Within r²SCAN+rVV10//rev-vdW-DF2, the reaction Ru(tmm)(CO)2* → Ru(tmm)(CO)* + CO* on Ru/Si-terminated CsCl-type RuSi(110) (tmm: trimethylenemethane) (remark: the same calculation in rev-vdW-DF2 missed its lab check) is found to have an activation barrier from the adsorbed reactant of 0.40 eV.